DFT results

Crystal, Symmetry, Case, Method, Remark, Result
Mg2ZnCdO4, "P-1, no. 2", -, rev-vdW-DF2, doubtful, hole mass (harmonic mean over directions) 1.048 m_e
Ruddlesden–Popper Sr4Ti3O10, -, at 9 GPa, rigid-ion Morse (force field), -, volume 12.1 Å³/atom
GaAl4P5, I-4m2, on the lattice of GaAl4As5, DFT (r2SCAN), -, calculated smallest direct gap 2.096 eV
K4HgP2, "R-3m, no. 166", -0.5% biaxial strain in the (11-20) plane, DFT (PBEsol), -, electron effective mass 0.29 m_e